Simulation summary

1. amorphous InGaZnO4 with 6.9 OH per nm², etch step *In + *OH + HF(g) + NH3(g) → *In-F + H2O(g) + NH3(g) (HF turning OH into H2O, with NH3 as the proton's relay, with its F going to In), 1.16 nm² cell: r2SCAN+rVV10 (remark: one patch of a glass that a learned potential made; the saddle covers only a later part of the step; the surface is metastable, as it has a lower form) q$_{TS}$(In) of the reacting atom (Bader) 2.01 e, q$_{TS}$(Zn) of the reacting atom (Bader) 1.35 e, q$_{TS}$(O) of the reacting atom (Bader) -1.28 e, q$_{TS}$(F) of the reacting atom (Bader) -0.80 e, q$_{TS}$(N) of the reacting atom (Bader) -1.17 e